{"compound": "Al2SbAs", "space_group": "P-4m2", "system": "interstitial Ru, an ordered alloy", "method": "HSE", "minimum Ru–Al interatomic distance in charge state +2 [angstrom]": 2.68, "minimum Ru–Al interatomic distance in charge state +1 [angstrom]": 2.63, "minimum Ru–Al interatomic distance in charge state 0 [angstrom]": 2.62}
{"compound": "GaAl3P4", "space_group": "No. 215", "system": "Ru interstitial (Ru_i), alloy with an ordered atomic arrangement", "method": "r²SCAN", "minimum Ru–Al interatomic distance in charge state +2 [angstrom]": 2.53, "minimum Ru–Al interatomic distance in charge state +1 [angstrom]": 2.50, "minimum Ru–Al interatomic distance in charge state 0 [angstrom]": 2.48}